Computed values

* amorphous InZnO_x (In/Zn = 2/1), O atom (bonded to 4 In at 2.19 to 2.22 Å), defect-free, melt-quenched sample 2: HSE06 on r2SCAN geometries (remark: such values missed their lab check; a learned potential made the glass) C_Q (e²qQ/h) of ¹⁷O -1.94 MHz
* rutile SnO2 in P42/mnm, Cu on Sn's site, in its lowest form at each charge: DD-r2SCAN (remark: the supercell may bias an open shell's anisotropy; not checked against measurements) strain derivative of the defect formation energy, dE_f/dε, for biaxial tension in the (001) plane, q = +1, E_F at the VBM 9 meV/%, strain derivative of the defect formation energy under uniaxial tension along [100], charge state +1, Fermi level at the VBM 2 meV/%
* isolated neutral Be–Te atom pair, lowest electronic state found, relative to the separated-atom limit: scalar-relativistic PBE0 (remark: not checked against measurements) interaction potential at an internuclear distance of 0.9 Å 67.54 eV, interaction potential at an internuclear distance of 1 Å 44.75 eV, interaction potential at an internuclear distance of 1.1 Å 30.01 eV, interaction potential at an internuclear distance of 1.2 Å 19.86 eV, interaction potential at an internuclear distance of 1.3 Å 12.62 eV, interaction potential at an internuclear distance of 1.4 Å 7.404 eV
* a 6-atom Al cluster on Cu(111), unreacted with the surface: RPBE (remark: the same calculation in r2SCAN+rVV10 missed its lab check; a larger cell may hold a lower, longer shape) energy of the heaped or upright form less the flat-lying form 0.91 eV
* gaseous MoMeCl3, name: trichloro(methyl)molybdenum: ωB97M-V without VV10//ωB97X-D3(BJ) electric dipole moment 1.51 D
* the gas-phase ion-pair formation e⁻ + 1,4-C6H4(NH2)2 → C6H6N⁺ (SMILES Nc1cc[c]cc1) + NH2⁻ + e⁻, parent molecule: 1,4-diaminobenzene: CCSD(T)//ωB97X-D3(BJ) (remark: not checked against measurements) thermodynamic threshold (T = 0 K) 11.34 eV
* Ga₂Cl₆ bound to hydroxylated α-Al₂O₃(0001), areal density of bridging OH 15.3/nm², molecularly adsorbed at 0.73 per nm²: r2SCAN+rVV10 (remark: partly dissociated, with a bond stretched by over 18%; at best metastable, as a reacted form is lower in r2SCAN+rVV10) energy cost of deforming the surface to its adsorbed geometry 1.53 eV, adsorbate distortion energy 3.41 eV, ΔE_int of the deformed adsorbate and slab -7.53 eV, nonlocal dispersion contribution to the adsorption energy -0.66 eV
* parkerite-type Pd₃Bi₂Se₂, crystal structure from r²SCAN, lattice constants ordered c < b < a: HSE06 constant-mean-free-path ρλ (harmonic mean over the three principal axes) 25.4 ×10⁻¹⁶ Ω m²